formula	space group	theory	bulk modulus [GPa]
Al$_2$Pt$_2$Sr	I4/mmm	r2SCAN	97
C15H15NO2	P-1	r2SCAN+rVV10	13
Ru$_6$MnTi$_5$	Immm	r2SCAN	223
InSr$_3$P	C2/m	r2SCAN+rVV10	22